Computed values

Task: estimate the MACE-MPA-0 (machine-learned potential) result for U2RuC2 (I4/mmm).
Answer: shear modulus (Hill average) 26.06 GPa, Young's modulus (Hill average) 74.69 GPa, elastic constant C11 274.5 GPa, elastic constant C12 172.9 GPa, elastic constant C13 119.9 GPa and elastic constant C33 301.8 GPa

Q: What does r²SCAN give for Cs2PdIClBr2 (Pm)?
A: The shear modulus (Hill average) is 5.67 GPa, the Young's modulus (Hill average) is 14.18 GPa, the Poisson's ratio (Hill average) is 0.250, the longitudinal speed of sound in a polycrystal is 2.106 km/s and the transverse speed of sound in a polycrystal is 1.215 km/s.

Q: What does GGA-PBEsol give for Rb$_{2}$Sn$_{2}$AsBi (P3m1, #156) (at the lattice parameters of Rb$_{2}$Sn$_{2}$SbBi)?
A: The shear modulus (Hill average) is 10.92 GPa, the Young's modulus (Hill average) is 26.90 GPa, the elastic constant C11 is 33.25 GPa, the elastic constant C12 is 10.02 GPa, the elastic constant C13 is 9.34 GPa and the elastic constant C33 is 27.25 GPa.

Task: estimate the SevenNet-0 (machine-learned potential) result for Y$_{5}$CSe$_{4}$ (I4/m, #87).
Answer: shear modulus (Hill average) 37.41 GPa, Young's modulus (Hill average) 95.87 GPa, Poisson's ratio (Hill average) 0.281, longitudinal speed of sound in a polycrystal 4.672 km/s, transverse speed of sound in a polycrystal 2.578 km/s and elastic Debye temperature 301.7 K

Q: What does WC give for GeN (Pnnm, #58)?
A: The shear modulus (Hill average) is 51.46 GPa, the Young's modulus (Hill average) is 123.7 GPa, the Poisson's ratio (Hill average) is 0.202, the longitudinal speed of sound in a polycrystal is 5.282 km/s and the transverse speed of sound in a polycrystal is 3.229 km/s.

Task: estimate the GGA-PBEsol result for Cd$_{2}$ZnS$_{3}$ (P3m1, #156).
Answer: shear modulus (Hill average) 20.52 GPa, Young's modulus (Hill average) 55.73 GPa, elastic constant C11 95.22 GPa, elastic constant C12 48.52 GPa and elastic constant C13 46.63 GPa

Task: estimate the MACE-MPA-0 (machine-learned potential) result for Ga$_{2}$AlN$_{2}$P (Imm2, #44).
Answer: shear modulus (Hill average) 51.60 GPa, Young's modulus (Hill average) 133.5 GPa, Poisson's ratio (Hill average) 0.294, Vickers hardness (empirical estimate) 7.791 GPa, longitudinal speed of sound in a polycrystal 6.315 km/s and transverse speed of sound in a polycrystal 3.412 km/s

Task: estimate the PET-OMat-S (machine-learned potential) result for Fe$_{2}$PtPd$_{3}$Ni$_{2}$ (Pmmm, #47).
Answer: shear modulus (Hill average) 73.69 GPa, Young's modulus (Hill average) 188.5 GPa, Poisson's ratio (Hill average) 0.279, longitudinal speed of sound in a polycrystal 4.596 km/s, transverse speed of sound in a polycrystal 2.544 km/s and elastic Debye temperature 353.9 K

Task: estimate the PET-OMat-S (machine-learned potential) result for LiY2Cu2 (P4/mbm).
Answer: shear modulus (Hill average) 15.09 GPa, Young's modulus (Hill average) 41.58 GPa, elastic constant C11 66.77 GPa, elastic constant C12 54.51 GPa, elastic constant C13 46.29 GPa and elastic constant C33 80.64 GPa

Task: estimate the SevenNet-l3i5 (machine-learned potential) result for Cd$_{5}$NiO$_{6}$ (P31m, #157).
Answer: shear modulus (Hill average) 16.93 GPa, Young's modulus (Hill average) 48.14 GPa, elastic constant C11 133.2 GPa, elastic constant C12 100.8 GPa, elastic constant C13 89.32 GPa and elastic constant C33 108.7 GPa

Task: estimate the PET-OMAD-S (machine-learned potential) result for Re$_{2}$GaC (P6$_{3}$/mmc, #194).
Answer: shear modulus (Hill average) 71.38 GPa, Young's modulus (Hill average) 196.7 GPa, elastic constant C11 373.7 GPa, elastic constant C12 208.3 GPa, elastic constant C13 205.2 GPa and elastic constant C33 441.4 GPa

Q: What does GFN1-xTB (tight binding) give for NaCl-type gallium monophosphide?
A: The shear modulus (Hill average) is 35.42 GPa, the Young's modulus (Hill average) is 92.66 GPa, the elastic constant C11 is 140.3 GPa, the elastic constant C12 is 50.64 GPa, the elastic constant C44 is 30.24 GPa and the Poisson's ratio (Hill average) is 0.308.
Measurements on GaP (F-43m) find a Young's modulus of 139 GPa (polycrystal, 298 K) and a Poisson's ratio of 0.31 (single crystal). Measurements on GaP (zincblende, F-43m) find a shear modulus of 58 GPa (isotropic polycrystal average).

Q: What does MACE-MPA-0 (machine-learned potential) give for Mg$_{3}$HfCo$_{8}$ (P3m1, #156)?
A: The shear modulus (Hill average) is 58.82 GPa, the Young's modulus (Hill average) is 154.4 GPa, the elastic constant C11 is 223.3 GPa, the elastic constant C12 is 103.3 GPa, the elastic constant C13 is 90.88 GPa and the elastic constant C33 is 220.8 GPa.

Task: estimate the PET-OMat-S (machine-learned potential) result for Pb$_{2}$ZnSeTe$_{2}$ (I4/mmm, #139).
Answer: shear modulus (Hill average) 14.59 GPa, Young's modulus (Hill average) 36.10 GPa, elastic constant C11 44.30 GPa, elastic constant C12 26.59 GPa, elastic constant C13 3.40 GPa and elastic constant C33 52.16 GPa

Q: What does SevenNet-0 (machine-learned potential) give for Ni$_{6}$Zn$_{2}$N (P4/mmm, #123)?
A: The shear modulus (Hill average) is 56.36 GPa, the Young's modulus (Hill average) is 153.9 GPa, the elastic constant C11 is 262.9 GPa, the elastic constant C12 is 155.1 GPa, the elastic constant C13 is 159.3 GPa and the elastic constant C33 is 241.7 GPa.

Q: What does PET-OMat-S (machine-learned potential) give for MgGa$_{2}$Te$_{4}$ (Ama2, #40)?
A: The shear modulus (Hill average) is 13.77 GPa, the Young's modulus (Hill average) is 34.71 GPa, the highest zone-centre vibration of the computed cell is 271.2 cm⁻¹, the energy relative to the I-42m order is 12.81 meV/atom, the Poisson's ratio (Hill average) is 0.260 and the longitudinal speed of sound in a polycrystal is 2.990 km/s.